First-principles data

## CuIr2W (I4/mmm)
HISS results
electronic density of states near the Fermi level (within about 0.2 eV): 0.304 states/eV per atom
average v_F: 7.976 10⁵ m/s

## Rb2CaThO4 (P2/m), +3.6% biaxial strain in the (010) plane, other dimensions held
DFT-r2SCAN results
mean nearest-neighbour distance: 2.529 angstrom
distance from thorium to the closest atom in its first coordination shell: 2.307 angstrom
longest Th–neighbour distance in the first coordination sphere: 2.398 angstrom

## ZrLiRbF6 (P312)
PET-MAD-S 1.6 (machine-learned potential) results
VRH shear modulus G: 13.04 GPa
VRH Young's modulus: 33.90 GPa
C11: 50.66 GPa
C12: 22.66 GPa
C13: 17.18 GPa
C33: 41.67 GPa

## silicon phosphide (P-3m1), under biaxial strain of +0.5% in the (0001) plane
rev-vdW-DF2 results
lowest optical-branch frequency at the BZ center (negative for an imaginary mode): 106.5 cm-1